Calculated properties

α-Al<sub>2</sub>O<sub>3</sub> (space group R-3c), Sc atom occupying an Al lattice site, charge +1, spin 1/2, about C1 symmetry, nucleus: O with 3 Al at 1.85 to 1.95 Å and 1 Sc at 2.04 Å, 2.49 Å from the atom with the most spin by DD-PBE0 on HSE06 geometries → isotropic hyperfine parameter a for ¹⁷O -8.28 MHz, ¹⁷O anisotropic hfi parameter (A∥ − a)/2 -8.60 MHz, e²qQ/h for ¹⁷O 1.96 MHz, site spin magnetisation (Voronoi-cell integration) 0.046 electrons
ferroelectric orthorhombic HfO<sub>2</sub>, Si atom occupying a Hf lattice site complexed with the H interstitial, charge 0, spin 1/2, about C1 symmetry, nucleus: O with 1 Si at 1.64 Å and 2 Hf at 2.19 to 2.21 Å, 1.64 Å from the atom with the most spin by DD-PBE0 on HSE06 geometries (remark: this charge is never the stable one; the electron may be partly the host's own) → isotropic hyperfine parameter a for ¹⁷O -57.7 MHz, ¹⁷O anisotropic hfi parameter (A∥ − a)/2 -12.7 MHz, site spin magnetisation (Voronoi-cell integration) 0.073 electrons